Computed values

With DFT (LDA), we obtain for one monolayer of Pb$_2$STe in the SnS structure type, oriented with Pb,S above and Pb,Te below (initialized with a polar distortion and relaxed) (remark: not checked against measurements) an effective charge of a metal atom over its polar displacement of 4.4 e.

With r²SCAN+rVV10, we obtain for an SnS-type monolayer of SnGeS2 (Ge and S above, Sn and S below) (relaxed from a polar start) (remark: not checked against measurements) an effective charge of a metal atom over its polar displacement of 4.1 e.

With DFT-r2SCAN, we obtain for one monolayer of Sn$_2$SSe in the SnS structure type, oriented with Sn,S above and Sn,Se below (initialized with a polar distortion and relaxed) (remark: not checked against measurements) an effective charge of a metal atom over its polar displacement of 4.3 e.

With DFT-r2SCAN, we obtain for monolayer PbSnSeTe in the SnS structure (Sn, Se above, Pb, Te below) (initialized with a polar distortion and relaxed) (remark: not checked against measurements) an effective charge of a metal atom over its polar displacement of 4.6 e.

With DFT-r2SCAN, we obtain for an SnS-type monolayer of Ge2SSe (Ge and S above, Ge and Se below) (relaxed from a polar start) (remark: not checked against measurements) an effective charge of a metal atom over its polar displacement of 4.1 e.